We ran r²SCAN+rVV10 on orthorhombic Cu2OF2 (Fddd, #70) and found that its computed energy gap is 1.4 eV.
We ran r²SCAN+rVV10 on monoclinic NbPdS3 (C2/m, #12) and found that its computed energy gap is 0.0 eV.
When trigonal Zr2TiCo3NiSn3 (P3m1, #156) is calculated with DFT (PBEsol), the computed energy gap is 0.0 eV.
When Bi2Ni2O5 (P21/c) is calculated with r²SCAN+U+rVV10, the computed energy gap is 2.1 eV.
When triclinic Cs10MoAs14O3SI2 (P1, #1) is calculated with DD-r²SCANH with spin-orbit coupling, the computed energy gap is 1.9 eV.
When cubic MnN2 (Fd-3m, #227) is calculated with DFT (r2SCAN), the computed energy gap is 0.0 eV.
We ran r²SCAN+rVV10 on triclinic LiAl(SO3)2·10H2O (P1, #1) and found that its computed energy gap is 5.2 eV.
When CaMgRh2O5 (Pnma) is calculated with DFT (r2SCAN), the computed energy gap is 1.7 eV.
We ran r²SCAN+rVV10 on monoclinic K2Si2O5·10H2O (C2, #5) and found that its computed energy gap is 5.3 eV.
When monoclinic La3NbS5 (C2/m, #12) is calculated with r²SCAN+rVV10, the computed energy gap is 0.0 eV.
When orthorhombic ZnGaPO (Pca21, #29) is calculated with r²SCAN+rVV10, the computed energy gap is 0.4 eV.
When monoclinic La3B2 (P21/m, #11) is calculated with DFT (r2SCAN), the computed energy gap is 0.0 eV.
We ran HSE06+D3 on monoclinic BaTe2F10 (C2/c, #15) and found that its computed energy gap is 6.7 eV.
We ran hybrid DFT (HSE06) on cubic ordered Cs0.5Li0.5Si (Fd-3m, #227) and found that its computed energy gap is 1.2 eV.
When triclinic LuMg(NO3)5 (P1, #1) is calculated with GW (G₀W₀@r²SCAN), the computed energy gap is 8.3 eV.
We ran r²SCAN+U on LiCoBr2Cl (P-1) and found that its computed energy gap is 2.8 eV.